Task: estimate the r²SCAN result for the barium chromium hafnium oxide BaCrHfO6 (space group P-1).
Answer: ΔHf -2.91 eV/atom